Simulation summary

compound  space group  functional  result
CsIn₃O₅  Pnma  r2SCAN  electron effective mass along b 0.28 m₀; electron mass parallel to the c-axis 0.28 m₀; electron effective mass along a 0.32 m₀
Na₃BrCl₂  P-3m1  r2SCAN  electron effective mass in the ab plane 0.39 m₀; electron mass parallel to the c-axis 0.38 m₀
LaAgZnAs2  P3m1  r2SCAN  electron effective mass in the ab plane 0.37 m₀; electron mass parallel to the c-axis 0.28 m₀
Cd2OS  I-42d  r2SCAN  electron effective mass in the ab plane 0.13 m₀; electron mass parallel to the c-axis 0.11 m₀
CsSnBi  P6₃mc  r²SCAN+rVV10  electron effective mass in the ab plane 0.28 m₀; electron mass parallel to the c-axis 0.22 m₀
InSe2  C2/m  r²SCAN+rVV10  electron effective mass along b 0.15 m₀; effective electron mass at 32° to the ab-plane normal 0.15 m₀; electron effective mass along a direction 32° from [100] 0.50 m₀
C₁₁H₉BrN₄S  Pc  r²SCAN+rVV10  conduction-band effective mass at 28° from [101] 4.2 m₀; conduction-band effective mass at 22° from [10−1] 9.7 m₀; electron effective mass along b 25 m₀
La₃BiS₆  R-3  r²SCAN+rVV10  electron effective mass in the ab plane 2.8 m₀; electron mass parallel to the c-axis 1.6 m₀